Calculated properties

TaN/GaN/TaN stack in short circuit ((0001)-oriented wurtzite film, Ta-terminated (111) electrodes), 8 cation layers thick, rock-salt TaN strained to match the film, single domain by r²SCAN+rVV10 (remark: not checked against measurements) -> mean out-of-plane polar shift between the cation and anion sublattices in the bulk 0.64 Å
Ir(001)/P4mm-BaTiO$_3$(001)/Ir(001) junction in short circuit, 16 cation planes thick, ending in TiO2 below and BaO above, fcc Ir strained to fit the film, abrupt single-domain model, polarized toward the top interface, at the interface that the polarization points away from by r²SCAN+rVV10 (remark: not checked against measurements) -> areal number density of film O to electrode Ir contacts 12.7 per nm², shortest O(film)–Ir(electrode) distance 2.05 Å, mean contact distance between the film's oxygen and the electrode's iridium atoms 2.05 Å, areal number density of film Ti to electrode Ir contacts 25.4 per nm², shortest Ti(film)–Ir(electrode) distance 2.89 Å, mean contact distance between the film's titanium and the electrode's iridium atoms 2.89 Å
pristine molybdenum (110) substrate, Mo atom (in ClMoO; bonded to O and Cl, and to 3 Mo of the surface) of reacted MoOCl4 (split into ClMoO (on Mo) and 3 × Cl (on Mo)), adsorbed at a surface density of 0.89 × 10¹⁴ per cm² by PBEsol ΔSCF on r²SCAN+rVV10 geometries (remark: its lab check passed, but had no case like this; other products may be lower; less sure for a transition metal in a compound) -> Mo 3d5/2 binding energy (referenced to the Fermi level, calibrated to one measured line) 227.51 eV, E$_B$(Mo 3d5/2) − E$_B$(substrate Mo 3d5/2) -0.39 eV
gas-phase dissociative electron attachment e⁻ + TMDSO → (CH3)2SiHOSiH(CH2)CH3 + H⁻, parent molecule: 1,1,3,3-tetramethyldisiloxane by r²SCAN-D4//ωB97X-D3(BJ) (remark: not checked against measurements) -> 0 K thermochemical threshold energy 3.43 eV
amorphous In-Ga-Zn oxide (In:Ga:Zn = 1:2:1), O atom (bonded to 3 Ga and 1 Zn; 3.22 Å from the defect) at interstitial H (charge -1; as a hydroxyl; nearest metals Ga at 2.5 Å, Ga at 2.6 Å, Ga at 2.6 Å, Ga at 2.6 Å and In at 2.6 Å) by r2SCAN (remark: such values missed their lab check; a learned potential made the glass; metals trap two of the electrons, and in HSE06 such forms are almost never as stable as charge +1) -> oxygen-17 quadrupolar coupling C_Q 2.61 MHz, quadrupolar asymmetry 0.33
gaseous BOF, name: fluorooxoboron by r²SCAN-D4//ωB97X-D3(BJ) (remark: not checked against measurements) -> vertical ionization energy 13.32 eV, adiabatic ionisation potential (AIP) 12.87 eV
aqueous-phase scission of the silicon–oxygen bond in Si(OSiH$_3$)$_2$F-OSiH$_3$ (a molecular model for SiO$_2$) by the F⁻ ion, 3 added explicit waters, c(etchant) = 1 mol/L, along the associative path by DLPNO-CCSD(T)/CBS//B3LYP-D4 plus ωB97M-V/SMD solvation (remark: this method missed its lab check) -> Gibbs energy of the third reaction intermediate (adduct) minus the summed Gibbs energies of the individual reactants at 25 °C 70.3 kJ/mol, ΔG‡ of TS4 (Si–O bond scission) measured from the separated reactants at 25 °C 72.2 kJ/mol, Gibbs free energy of the product complex relative to the separated reactants at 25 °C 24.0 kJ/mol
Si-segregated Mo(110)/wz-AlN(000-1) coincidence interface, N-terminated, 1 solute per 0.84 nm², 6:5 surface unit cell match, twist angle 19.5°, AlN strain 1.4% and -0.6% by PBEsol (remark: the same calculation in r2SCAN missed its lab check; an idealized interface, with no sites tried inside the AlN) -> Rice-Wang change in cleavage work per impurity atom (negative when embrittling), impurity left on the Mo side of the cleaved interface -0.72 eV